antiperovskite Gd3AlC
functional: LDA
density of states within about 0.2 eV of the Fermi level: 0.529 states/eV per atom
spin polarisation near the Fermi level: -17.13 %
largest spin moment on one atom: 6.952 μB

TaNbC2 (No. 166), +3.6% biaxial strain in (0001), no Poisson relaxation
functional: PBEsol
density of states within about 0.2 eV of the Fermi level: 0.359 states/eV per atom
mean Fermi velocity: 7.011 10⁵ m/s
energy relative to the unstrained cell: 63.42 meV/atom
mean in-plane stress, positive in tension: 23.90 GPa